First-principles data

compound & system & method & remark & ⁶⁷Zn C_Q [MHz] \\
\hline
InGaZnO$_{4}$ (amorphous) & Zn atom (bonded to 4 O; 2.10 Å from the defect) at an O vacancy holding one H (charge +1; as H on metal; the missing O was bonded to 1 In, 1 Ga and 1 Zn; nearest metals Ga at 1.8 Å, Zn at 2.1 Å, In at 2.4 Å, Zn at 3.0 Å and Ga at 3.5 Å) & HSE06 on r²SCAN geometries & such values missed their lab check; a learned potential made the glass; includes a lasting rearrangement of the glass & 21.2 \\